| Compound | System | Theory | Remark | Result |
|---|---|---|---|---|
| free-standing (100) slab of antipolar orthorhombic (Pbca) HfO$_2$ with 8 cation layers | clean slab, indexed to a 10.0 × 5.2 × 5.0 Å bulk cell | r²SCAN on r²SCAN+rVV10 geometries | not checked against measurements | surface energy (mean of both faces) 2.1 J/m²; energy relative to the bulk monoclinic (P21/c) phase 477.1 meV per cation; energy of the crystal that it was cut from relative to the bulk monoclinic (P21/c) phase 44.1 meV per cation; magnitude of the difference between its faces' vacuum levels 0.00 eV |
| a free-standing (110) film of 5 cation layers cut from monoclinic (P21/c) ZrO2 | bare | one-shot HSE06 on r²SCAN+rVV10 orbitals and geometries | not checked against measurements | surface energy (mean of both faces) 1.6 J/m²; energy relative to the bulk monoclinic (P21/c) phase 764.7 meV per cation |
| free-standing (110) slab of tetragonal (P42/nmc) Hf$_{0.5}$Zr$_{0.5}$O$_2$ with 2 cation layers | Miller indices refer to a 3.6 × 3.6 × 5.2 Å cell, alternating Hf and Zr planes, clean surfaces, symmetry-constrained | PBEsol on r²SCAN+rVV10 geometries | not checked against measurements; keeps its phase only while its symmetry is held | surface energy (mean of both faces) 2.9 J/m²; energy relative to the bulk monoclinic (P21/c) phase 2475.1 meV per cation; magnitude of the difference between its faces' vacuum levels 0.00 eV |